r²SCAN predicts that ScCoBi in F-43m, No. 216 has a reflectance (450 nm) of 44 %, a reflectance (550 nm) of 42 %, a reflectance (633 nm) of 42 % and a reflectance (650 nm) of 43 %.

r²SCAN gives YRh2Sn in P63/mmc, No. 194 a states at the Fermi level per eV per atom of its element (Y 4d) of 0.64, a states at the Fermi level per eV per atom of its element (Rh 4d) of 0.48, a states at the Fermi level per eV per atom of its element (Sn 5s) of 0.031 and a states at the Fermi level per eV per atom of its element (Sn 5p) of 0.51.

r²SCAN predicts that WPd7 in I4/mmm, No. 139 has an interband ε2 (0.5 eV) of 102, an interband ε2 (0.75 eV) of 63, an interband ε2 (1 eV) of 68, an interband ε2 (1.25 eV) of 61, an interband ε2 (1.5 eV) of 49 and an interband ε2 (2 eV) of 28.

r2SCAN+U gives TlCuHg2F8 in P-1, No. 2 a states at the Fermi level of 0.051 per eV per atom.

r²SCAN predicts that Rb3H3As2O8 in P1, No. 1 has an energy above hull of 0.0 meV/atom, a cohesive energy of 3.94 eV/atom and a density of 3.63 g/cm³.

r²SCAN gives KCmMo2O8 in I-4 a volume of 14.2 Å³ per atom.

r2SCAN+U gives Ba2Zn2Ga2Cr7Sn2O22 in P-3m1, No. 164 an electrons per atom (filled shells, Sn 5p) of 0.9, a band centre from the Fermi level (filled shells, Sn 5p) of -4.90 eV, an electrons per atom (filled shells, O 2p) of 5.1 and a band centre from the Fermi level (filled shells, O 2p) of -3.66 eV.

r²SCAN gives AgSiF5 in C2/c a formation energy of -2.77 eV per atom.

r2SCAN+rVV10 gives In2SiSe3 in P-1, No. 2 a bulk over shear modulus of 1.93, a longitudinal sound speed of 2.53 km/s, a transverse sound speed of 1.40 km/s, a mean sound speed of 1.56 km/s, a Debye temperature of 154 K and a minimum lattice thermal conductivity of 0.32 W/(m K).

r²SCAN gives AgSeF6 in P312 (remark: metallic, and in good metals electrons carry most of the heat) a bulk over shear modulus of 4.16, a longitudinal sound speed of 3.12 km/s, a transverse sound speed of 1.33 km/s, a mean sound speed of 1.50 km/s, a Debye temperature of 183 K and a minimum lattice thermal conductivity of 0.53 W/(m K).

r2SCAN+U predicts that KPb2MoF8 in P2/m, No. 10 has an electrons per atom (filled shells, K 3p) of 6.0, a band centre from the valence band top (filled shells, K 3p) of -11.45 eV, an electrons per atom (filled shells, Pb 6s) of 1.9, a band centre from the valence band top (filled shells, Pb 6s) of -5.55 eV, an electrons per atom (filled shells, Pb 6p) of 0.7 and a band centre from the valence band top (filled shells, Pb 6p) of -4.40 eV.

r²SCAN gives CrIrBe4 in F-43m, No. 216 a field gradient Vzz (Cr) of 0.00 ×10²¹ V/m², a field gradient Vzz (Ir) of 0.00 ×10²¹ V/m², a field gradient Vzz (Be) of -0.09 ×10²¹ V/m², a field gradient's asymmetry (Be) of 0.00, a quadrupole coupling size (Be) of 0.112 MHz and a highest NQR line (Be) of 0.056 MHz.

r²SCAN predicts that La2Pd3Al4Sn in P-4m2 has a volume of 20.6 Å³ per atom.

r²SCAN gives Ca4AuInN2 in Amm2, No. 38 a mean interband ε2 from 800 to 2500 nm of 15.

r2SCAN+U predicts that FeF3 in P6/mmm, No. 191 has a mean spins with what they induce (Fe) of 5 μB.

r2SCAN+rVV10 predicts that Ca6Sn2NS in Fm-3m, No. 225 has a mean Bader charge (Ca) of 1.37 e, a mean Bader charge (Sn) of -2.27 e, a mean Bader charge (N) of -2.06 e and a mean Bader charge (S) of -1.61 e.

r²SCAN predicts that Rb4Mo5O15(SeO3)2·2H2O in C2, No. 5 has an electrons per atom (filled shells, Rb 4p) of 6.0, a band centre from the valence band top (filled shells, Rb 4p) of -8.49 eV, an electrons per atom (filled shells, Mo 4d) of 3.4, a band centre from the valence band top (filled shells, Mo 4d) of -4.00 eV, an electrons per atom (filled shells, H 1s) of 0.4 and a band centre from the valence band top (filled shells, H 1s) of -6.46 eV.

r2SCAN+rVV10 predicts that Ag2In2SiSe6 in Cc, No. 9 has an electrons per atom (filled shells, Ag 4d) of 9.9, a band centre from the valence band top (filled shells, Ag 4d) of -3.04 eV, an electrons per atom (filled shells, In 5s) of 1.0, a band centre from the valence band top (filled shells, In 5s) of -6.03 eV, an electrons per atom (filled shells, In 5p) of 1.6 and an electrons per atom (filled shells, Si 3p) of 2.3.

r2SCAN+rVV10 predicts that KTl2TbBr6 in R3, No. 146 has a volume of 36.5 Å³ per atom.

r²SCAN gives CsK2In3F12 in R-3m a computed band gap of 5.36 eV.

r²SCAN gives CrIr2Al8 in Immm, No. 71 a resistivity times mean free path along worst axis of 271 ×10⁻¹⁶ Ω m².

r²SCAN gives Mg4PtCu2 in R-3m, No. 166 a formation energy of -0.30 eV per atom.

r2SCAN+rVV10 predicts that TlBeCrTe3 in P21/m, No. 11 has a distance to the next valence band of its spin of 0.01 eV.

r²SCAN predicts that Sr2AgIn12 in P4/nbm has a states at the Fermi level of 0.36 per eV per atom.